Computed values

With HSE06+D3, we obtain for C6H4N2O (space group P21/c) (at 2 GPa) (remark: doubtful: the result may have an error that comes from the set-up or the analysis) a CBM effective mass of 7.15 m_0.
With DFT (PBEsol), we obtain for Li$_2$BeSiTe$_4$ (space group P1, triclinic) (+3% biaxial strain in the (001) plane) (remark: doubtful) a CBM effective mass of 0.58 m_0.
Calculations on Sr2AgSb (space group Fm-3m) with LMBJ (remark: doubtful: the gap is so narrow that the bands may be inverted) yield a CBM effective mass of 0.18 m_0.
Calculations on Cd$_6$STe$_5$ (space group P3m1, trigonal) with DFT (LDA) (remark: doubtful: the gap is so narrow that the bands may be inverted) yield a CBM effective mass of 0.05 m_0.